DFT results

a-Ta2O5 with an OH site density of 4.7 sites/nm², H2O adsorbed on a full inhibitor layer of butylphosphonic acid (bound by BuPO3H2 + OH* → PC4H10O3* + H2O; 4.7 per nm²), 1.27 nm² cell; optB88-vdW//r²SCAN+rVV10 (remark: r2SCAN+rVV10 missed its lab check on layers' densities and losses; one patch of a glass that a learned potential made; the reference surface relaxed to a lower form; the slab has a lower form); molecular ΔE_ads (negative for binding): -0.65 eV
layer-ordered wurtzite GaN with Sc on 25% of cation sites, filling one basal plane after the next adjacent one, stress-free, Ga36Sc12N48 cell; PBEsol (remark: the same calculation in HSE06 missed its lab check); calculated band-gap energy (counting any defect levels): 2.14 eV
an O vacancy in amorphous In-Ga-Zn oxide (In:Ga:Zn = 3:1:2), Fermi level at the conduction band minimum, against ½O2; HSE06 (remark: a learned potential made the glass; not checked against measurements); SD of E_form over sites (charge state +2): 0.60 eV
gas-phase reaction GeH3(OEt) → GeH3(OH) + C2H4; PBE0-D3(BJ); modulus of the imaginary harmonic frequency of the transition structure: 1880 cm^-1; C···H separation in the TS structure for the bond undergoing scission: 1.422 Å; O···C separation in the TS structure for the bond undergoing scission: 1.846 Å; internuclear distance of the partially formed O-H bond in the activated complex: 1.235 Å
F_O defect in a-Ga-Zn-O (Ga/Zn = 5/1), at an O site originally bonded to Ga at 1.85 Å, Ga at 1.85 Å, Ga at 1.89 Å, Fermi level at the conduction band minimum, against ½F2 and ½O2; r2SCAN (remark: a learned potential made the glass; not checked against measurements; one site in one model; the ion has left its site, so it's more like an interstitial near a neutral vacancy); ΔEf (charge -1): 0.52 eV
wurtzite-type GaN with antimony substituted on 33.3% of the cation sites, stress-free, one quasi-random Ga32Sb16N48 cell, single domain; LDA (remark: not checked against measurements); elastic tensor component C11: 220 GPa; elastic tensor component C12: 92 GPa; elastic tensor component C13: 95 GPa; elastic tensor component C33: 166 GPa; elastic tensor component C44: 48 GPa
vitreous La2O3, one H2O molecule, at one cell's lowest site, centred 2.45 Å from the nearest atom of the undisturbed glass, closest contact H to O 1.51 Å; rev-vdW-DF2 on r²SCAN+rVV10 geometries (remark: not checked against measurements; a learned potential made the glass; bonds of the glass change; for the intact gas, which may also react with the glass; the energy may include a settling of the glass); E_sol (vs. free gas, < 0 if bound): -0.78 eV
binding of the NCS⁻ anion to [Co(H2O)6]²⁺ yielding [Co(NCS)(H2O)5]⁺ + H2O in water, ligand, in any protonation state: thiocyanate; PBE0-D3(BJ)/SMD//B3LYP-D4 with no outer waters (remark: the same calculation in ωB97M-V/SMD missed its lab check; the method's mean absolute error on like measurements is 8.8 log units); log₁₀ K_bind (25 °C): 6.6
gas-phase reaction PI3 + H2O → PI2(OH) + HI; ωB97M(2)//PBE0-D3(BJ) (remark: not checked against measurements); enthalpy of reaction at 298 K: 0.6 kJ/mol
hexagonal GaN, N-on-Ga antisite, charge +2, Cs symmetry, local vibrational mode: the highest of 7, mainly a stretch of N-N; PBEsol at r²SCAN's lattice; harmonic wavenumber ν̃: 1145 cm^-1
interstitial O2 molecule in a-GaZnO with Ga:Zn = 1:5, at a site beside a void where it rests at charge 0 as a triplet O2 molecule, with O bonded to no metal, and O bonded to Zn at 2.47 Å; HSE06 (remark: a learned potential made the glass; not checked against measurements, and a related check on crystals missed; one site in one model; includes a lasting rearrangement of the glass); (-2/0) transition level below the conduction band: 1.03 eV; (-2/-1) double acceptor level below the conduction band: 1.10 eV
amorphous In-Ga-Zn oxide (In:Ga:Zn = 1:1:2), O atom (bonded to 2 In and 2 Zn at 1.95 to 2.13 Å), defect-free, quenched sample 1; LAK on r²SCAN geometries (remark: such values missed their lab check; a learned potential made the glass); ¹⁷O quadrupole coupling C_Q (eQV_zz/h): 1.93 MHz